Simulation summary

BaFe2(P2O7)2 (P-1)
functional: r2SCAN+U
field gradient Vzz (Ba): 13.1 ×10²¹ V/m²
field gradient's asymmetry (Ba): 0.66
quadrupole coupling size (Ba): 74.7 MHz
highest NQR line (Ba): 39.9 MHz
field gradient Vzz (Fe): -1.01 ×10²¹ V/m²
field gradient's asymmetry (Fe): 0.34

Zr6NiZn5 (Immm)
functional: r²SCAN
field gradient Vzz (Ni): 0.98 ×10²¹ V/m²
field gradient's asymmetry (Ni): 0.52
quadrupole coupling size (Ni): 3.82 MHz
highest NQR line (Ni): 2.00 MHz